monoclinic Ba2Mg3Si4 (No. 12) by r2SCAN meta-GGA => formation energy E_f of the most favorable swap defect between two different elements 1.58 eV
monoclinic PdSiSe3 (No. 12), H_i defect by the study of a defect (r2SCAN+rVV10, against HSE06's band edges) => ΔEf of the defect at midgap under optimal growth conditions for its formation 1.18 eV
IrIn3 (P42/mnm) by r2SCAN+rVV10 => volume 22.2 Å³ per atom
tetragonal Zr2TcAl (No. 123) by r2SCAN meta-GGA => ρ 6.89 g/cm3, energy relative to the most stable decomposition products -2 meV per atom, cohesive energy of the solid 5.82 eV/atom, density of states at the Fermi level 0.30 per eV per atom
(010)-oriented orthorhombic Y3ThP4 surface (No. 65) by r2SCAN+rVV10 => surface energy σ 1.02 J m⁻²
stannite-type Cu2ZnGeS4 by r2SCAN with spin-orbit coupling => VB-edge spin splitting Δv from r2SCAN 0.000 meV, linear-in-k spin-splitting parameter of the valence band edge from r²SCAN 0.06 eV Å, Rashba contribution to the spin texture at the valence band edge (r2SCAN) 0.00 %, r2SCAN spin splitting at the conduction band minimum 0.000 meV, r2SCAN k-linear spin-splitting coefficient at the CBM 0.09 eV Å
Zn2SiO4-IV, Ni_Si defect by r2SCAN, against HSE06's band edges => donor ionization energy 3.67 eV, defect acceptor level above the valence band edge 2.16 eV, deepest defect level measured from the nearest band edge 2.16 eV
hexagonal Ba3Te2O9 (No. 194), N_O defect by r2SCAN, against HSE06's band edges => donor ionization energy 3.71 eV, deepest defect level measured from the nearest band edge 2.20 eV, defect acceptor level above the valence band edge 2.29 eV, classical capture barrier 0.34 eV, photon energy at the acceptor emission maximum 1.22 eV